## BeAs$_2$ in C2/c
LAK results
directionally averaged hole effective mass (harmonic mean): 0.220 m₀

## CsVCl$_6$ in F-43m
MS-B86bl results
remark: doubtful
directionally averaged hole effective mass (harmonic mean): 6.273 m₀

## C$_{24}$H$_{16}$F$_4$I$_2$N$_2$ in P-1, uniaxial [010] strain of +2.4%, laterally clamped
vdW-DF-cx results
directionally averaged hole effective mass (harmonic mean): 4.073 m₀

## Li$_3$NbS$_2$Se$_2$ in Cmm2, -1.6% biaxial strain parallel to (100)
SCAN results
remark: doubtful
directionally averaged hole effective mass (harmonic mean): 1.880 m₀

## K3AsP2 in C2/c, +0.8% uniaxial strain along [100]
r2SCAN results
remark: doubtful
directionally averaged hole effective mass (harmonic mean): 2.475 m₀

## Ca$_2$MgSe$_3$ in Immm
r2SCAN results
directionally averaged hole effective mass (harmonic mean): 0.465 m₀

## Pb$_2$CdZnSe$_4$ in P3m1
optPBE-vdW results
directionally averaged hole effective mass (harmonic mean): 0.728 m₀

## Sb$_2$STe$_2$ in R-3m
r²SCAN+rVV10 results
remark: doubtful: the gap is so narrow that the bands may be inverted
directionally averaged hole effective mass (harmonic mean): 0.101 m₀

## TiSTe in I212121
AM05 results
directionally averaged hole effective mass (harmonic mean): 0.575 m₀

## Cs2H2Te in C2/c, +1% biaxial strain in the (010) plane
MS-PBEl results
remark: doubtful
directionally averaged hole effective mass (harmonic mean): 2.643 m₀

## Bi$_3$SbO$_2$S$_4$ in Cm
r2SCAN results
remark: doubtful
directionally averaged hole effective mass (harmonic mean): 2.011 m₀

## Pb$_6$Zn$_4$Se$_4$TeS$_5$ in Pm, in the Pb$_6$Sn$_4$Se$_4$TeS$_5$ lattice
r2SCAN results
directionally averaged hole effective mass (harmonic mean): 0.792 m₀

## FrAgSnCl$_2$F$_4$ in C2, +1.6% biaxial strain parallel to (001)
r2SCAN results
remark: doubtful
directionally averaged hole effective mass (harmonic mean): 6.412 m₀

## LuGaO$_3$ in Imma
r2SCAN results
remark: doubtful
directionally averaged hole effective mass (harmonic mean): 1.316 m₀

## Cu$_3$TaS$_3$Te in R3m, -1% uniaxial strain parallel to [1-100]
SCAN+rVV10 results
directionally averaged hole effective mass (harmonic mean): 0.632 m₀

## SiH$_8$ in I-4m2, at a pressure of 1 GPa
mTASK results
remark: doubtful
directionally averaged hole effective mass (harmonic mean): 5.369 m₀

## NaMgScI$_6$ in P312
AM05 results
remark: doubtful
directionally averaged hole effective mass (harmonic mean): 1.067 m₀

## Na$_3$Ca$_3$Sb$_2$Bi in P-62m
rVV10+U+SOC results
directionally averaged hole effective mass (harmonic mean): 0.165 m₀

## ZrPtS$_4$ in C2/m
rVV10 results
directionally averaged hole effective mass (harmonic mean): 0.824 m₀
total energy with respect to the P2/m-ordered phase: -18.02 meV/atom

## Li7TaO6 in R3, +1% biaxial strain in the (10-10) plane
r²SCAN-L results
directionally averaged hole effective mass (harmonic mean): 1.286 m₀

## AlSiSbN4 in R3
PBEsol results
directionally averaged hole effective mass (harmonic mean): 1.613 m₀

## LiCuHgSiS$_4$ in I-4
LDA results
directionally averaged hole effective mass (harmonic mean): 0.660 m₀
shear modulus (VRH average): 23.05 GPa
Young's modulus E in the Hill approximation: 62.44 GPa
elastic stiffness c11: 95.73 GPa
elastic stiffness c12: 66.76 GPa

## CsTlPdSe$_2$ in Imm2
LDA results
remark: doubtful
directionally averaged hole effective mass (harmonic mean): 1.073 m₀

## CsLaZnF$_6$ in P312
r2SCAN results
remark: doubtful
directionally averaged hole effective mass (harmonic mean): 8.424 m₀